DFT results

[ωB97M-V//ωB97X-D3(BJ)] the gas-phase dissociation SnCl2(OH2)⁻ (in loosely held pieces) → SnCl2⁻ + H2O (remark: not checked against measurements): dissociation energy at 0 K = 0.44 eV
[ωB97M-V//ωB97X-D3(BJ)] the gas-phase dissociation GeH2F⁺ → GeHF⁺ + H (remark: not checked against measurements): dissociation energy at 0 K = 3.29 eV
[ωB97M-V//ωB97X-D3(BJ)] the gas-phase dissociation AlMe(NEtMe)⁺ → Al(NEtMe) + CH3⁺ (remark: not checked against measurements): dissociation energy at 0 K = 5.55 eV
[ωB97M-V//ωB97X-D3(BJ)] gas-phase dissociation GaMe(nPr)⁺ → Ga(nPr) + CH3⁺ (remark: not checked against measurements): dissociation energy at 0 K = 5.45 eV
[ωB97M-V//ωB97X-D3(BJ)] gas-phase dissociation AlMe(OH)2⁺ → Al(OH)2 + CH3⁺ (remark: not checked against measurements): dissociation energy at 0 K = 3.68 eV
[ωB97M-V//ωB97X-D3(BJ)] dissociation of SnHCl2⁻ into SnHCl⁻ and Cl in the gas phase (remark: not checked against measurements): dissociation energy at 0 K = 4.30 eV
[ωB97M-V//ωB97X-D3(BJ)] gas-phase dissociation C2F5CH=CH2⁻ (much stretched) → CH2CHCF2 + CF3⁻, parent molecule: 3,3,4,4,4-pentafluoro-1-butene (remark: not checked against measurements; the ion is at best metastable; a dipole-bound anion wouldn't show in this basis): dissociation energy at 0 K = 1.59 eV
[ωB97M-V//ωB97X-D3(BJ)] the gas-phase dissociation Al(C5Me5)Me⁻ (rearranged) → Al(C5Me5) + CH3⁻ (remark: not checked against measurements): dissociation energy at 0 K = 1.87 eV
[ωB97M-V//ωB97X-D3(BJ)] the gas-phase dissociation Cu(acac)(OH2)⁻ (in loosely held pieces) → Cu(acac)⁻ + H2O, acac: acetylacetonato (remark: not checked against measurements): dissociation energy at 0 K = 0.48 eV
[ωB97M-V//ωB97X-D3(BJ)] gas-phase reaction TiClBr2⁻ → TiBr2 + Cl⁻ (remark: not checked against measurements): dissociation energy at 0 K = 3.09 eV
[ωB97M-V//ωB97X-D3(BJ)] gas-phase dissociation SnH2(OH2)⁺ (in loosely held pieces) → SnH(OH2) + H⁺ (remark: not checked against measurements): dissociation energy at 0 K = 9.10 eV
[ωB97M-V//ωB97X-D3(BJ)] the gas-phase dissociation Ir(EtCp)(CO)⁻ → Ir(CO)⁻ + EtCp (remark: not checked against measurements): dissociation energy at 0 K = 3.83 eV
[ωB97M-V//ωB97X-D3(BJ)] dissociation of GeBr2⁻ into GeBr⁻ and Br in the gas phase (remark: not checked against measurements): dissociation energy at 0 K = 3.64 eV
[ωB97M-V//ωB97X-D3(BJ)] gas-phase reaction SO(OH)⁻ → SO⁻ + OH (remark: not checked against measurements): dissociation energy at 0 K = 2.81 eV
[ωB97M-V//ωB97X-D3(BJ)] gas-phase formation of Cl⁻ and CO from the loosely held adduct ClCO⁻ (remark: not checked against measurements): dissociation energy at 0 K = 0.15 eV
[ωB97M-V//ωB97X-D3(BJ)] gas-phase dissociation As(iPr)Cl2⁺ → As(iPr)Cl + Cl⁺ (remark: not checked against measurements): dissociation energy at 0 K = 7.29 eV
[ωB97M-V//ωB97X-D3(BJ)] gas-phase dissociation MgH(iPr)⁻ → MgH + iPr⁻ (remark: not checked against measurements): dissociation energy at 0 K = 2.58 eV
[ωB97M-V//ωB97X-D3(BJ)] gas-phase dissociation GaBr3(NCMe)⁺ → GaBr2(NCMe)⁺ + Br, NCMe: acetonitrile (remark: not checked against measurements): dissociation energy at 0 K = 0.75 eV
[ωB97M-V//ωB97X-D3(BJ)] As(OH)⁻(g) → As⁻(g) + OH(g) (remark: not checked against measurements): dissociation energy at 0 K = 3.24 eV
[ωB97M-V//ωB97X-D3(BJ)] the gas-phase dissociation AlCl2(NMe3)⁺ → AlCl(NMe3) + Cl⁺ (remark: not checked against measurements): dissociation energy at 0 K = 10.95 eV
[ωB97M-V//ωB97X-D3(BJ)] the gas-phase dissociation Ti(SH)4⁺ → Ti(SH)3 + SH⁺ (remark: not checked against measurements; unsure, as CCSD(T) disagrees): dissociation energy at 0 K = 4.11 eV
[ωB97M-V//ωB97X-D3(BJ)] gas-phase reaction Co(CO)(NO)(N2)⁻ → Co(NO)(N2)⁻ + CO (remark: not checked against measurements; the double hybrid and the other functionals disagree; spin-contaminated): dissociation energy at 0 K = 1.35 eV
[ωB97M-V//ωB97X-D3(BJ)] gas-phase dissociation Cu(acac)(CNMe)⁺ → Cu(acac)⁺ + CNMe, CNMe: methyl isocyanide, acac: acetylacetonato (remark: not checked against measurements; the double hybrid and the other functionals disagree): dissociation energy at 0 K = 2.50 eV
[ωB97M-V//ωB97X-D3(BJ)] gas-phase dissociation SnCl2(NEt2)⁺ (in loosely held pieces) → SnCl2⁺ + NEt2 (remark: not checked against measurements): dissociation energy at 0 K = 4.99 eV